Computed values

r2SCAN+rVV10//rev-vdW-DF2 gives NH2NH on acac-precovered Rh(111) (1.3 acac/nm²) (1.57 nm² cell, acac: acetylacetonate) (remark: the same calculation in rev-vdW-DF2 missed its lab check on clean surfaces; the slab's lower magnetic state isn't used; the clean surface's cell may differ in width) a weakening of adsorption relative to the clean surface (positive if weaker) of -0.05 eV.
RPBE//rev-vdW-DF2 predicts that atomic H adsorbed on Ru(0001) precovered with 0.6 cymene per nm² (1.59 nm² cell, cymene: p-cymene) (remark: the same calculation in rev-vdW-DF2 missed its lab check on clean surfaces; the clean surface's cell may differ in width) has a weakening of adsorption relative to the clean surface (positive if weaker) of 0.06 eV.